{"compound": "O1 S2 Yb2", "space_group": "P21/c, #14", "method": "r2SCAN", "absolute local spin moment on Yb including SOC [μ_B]": 0.72, "absolute local spin moment on S including SOC [μ_B]": 0.12, "total spin mag. moment incl. SO coupling [μB per formula unit]": 1.80}
{"compound": "Ir2 Si2 U1", "space_group": "P4/nmm, #129", "method": "r2SCAN", "absolute local spin moment on U including SOC [μ_B]": 1.92}
{"compound": "Ca2MnPt3", "space_group": "R-3m", "method": "r2SCAN", "absolute local spin moment on Mn including SOC [μ_B]": 3.92}
{"compound": "Hf1 In1 Ir1 O6", "space_group": "P42nm, #102", "method": "r2SCAN", "absolute local spin moment on Ir including SOC [μ_B]": 0.73}
{"compound": "Cd1 O6 Ru1 Tl2", "space_group": "R3, #146", "method": "r2SCAN", "absolute local spin moment on Ru including SOC [μ_B]": 1.23, "total spin mag. moment incl. SO coupling [μB per formula unit]": 2.08}
{"compound": "Au1 Co1 Pd1", "space_group": "P4/nmm, #129", "method": "r2SCAN", "absolute local spin moment on Co including SOC [μ_B]": 2.15, "total spin mag. moment incl. SO coupling [μB per formula unit]": 2.15}
{"compound": "Co2 Hf2 Pd1", "space_group": "P4/mbm, #127", "method": "r2SCAN", "absolute local spin moment on Co including SOC [μ_B]": 1.09}
{"compound": "Bi1 Co1 Y3", "space_group": "P21/m, #11", "method": "r2SCAN+rVV10", "absolute local spin moment on Co including SOC [μ_B]": 1.41, "total spin mag. moment incl. SO coupling [μB per formula unit]": 2.22}
{"compound": "Ba3 O9 Pa1 Zr2", "space_group": "P-3m1, #164", "method": "r2SCAN", "absolute local spin moment on Pa including SOC [μ_B]": 0.62, "total spin mag. moment incl. SO coupling [μB per formula unit]": 0.90}
{"compound": "Ba2 Bi1 Mn1 O6", "space_group": "Fm-3m, #225", "method": "r2SCAN+U", "absolute local spin moment on Mn including SOC [μ_B]": 3.15}
{"compound": "Bi1 Cl6 Mn1 Tl1", "space_group": "P-31c, #163", "method": "r2SCAN+U+rVV10", "absolute local spin moment on Mn including SOC [μ_B]": 4.50}
{"compound": "Cs1 Gd1 Po3 Zn1", "space_group": "Cmcm, #63", "method": "r2SCAN+rVV10", "absolute local spin moment on Gd including SOC [μ_B]": 7.00}
{"compound": "EuBi2", "space_group": "I41/amd", "method": "r2SCAN+rVV10", "absolute local spin moment on Eu including SOC [μ_B]": 6.84}
{"compound": "RbNaPa2S5", "space_group": "I4/mcm", "method": "r2SCAN+rVV10", "absolute local spin moment on Pa including SOC [μ_B]": 0.71, "total spin mag. moment incl. SO coupling [μB per formula unit]": 1.87}
{"compound": "Gd4 O4 Te4 Ti1", "space_group": "C2/m, #12", "method": "r2SCAN", "absolute local spin moment on Gd including SOC [μ_B]": 6.82, "total spin mag. moment incl. SO coupling [μB per formula unit]": 0.11}
{"compound": "Ag1 F4 Pt1", "space_group": "I4/mcm, #140", "method": "r2SCAN", "absolute local spin moment on Pt including SOC [μ_B]": 0.43}